Simulation summary

[r2SCAN meta-GGA] titanium silicide Ti5Si3 (P63/mcm, No. 193), Ar_i diffusion (remark: not checked against measurements): 3D migration energy barrier Em without zero-point correction = 6.01 eV, migration energy for three-dimensional diffusion including zero-point energy = 6.01 eV
[PBEsol on rescaled r2SCAN geometries] Ta2N (P-31m), Ar migration by the interstitial mechanism (remark: not checked against measurements; the lowest interstitial has a host atom off its site, which may take a high barrier to reach; in the undisturbed crystal it would dissolve less, bind to vacancies more strongly and perhaps move faster; the small cell strains the saddle, raising its energy): 3D migration energy barrier Em without zero-point correction = 1.38 eV, activation energy for three-dimensional migration including r2SCAN zero-point energy = 1.38 eV